Simulation summary

The gold-indium pair (Au_Si–In_Si) in diamond cubic elemental silicon (charge -1, spin 1/2, about Cs symmetry, nucleus: Au with 3 Si at 2.35 to 2.39 Å and 1 In at 2.74 Å, part of the defect, 2.38 Å from the atom with the most spin) was studied in DD-PBE0 on HSE06 geometries (remark: transition-metal guests' couplings missed their lab check; the orbital term is left out, and may be large), where its ¹⁹⁷Au Fermi contact term a_iso equals -26.8 MHz and its ¹⁹⁷Au hyperfine anisotropy parameter (A∥ − a_iso)/2 equals 17.3 MHz.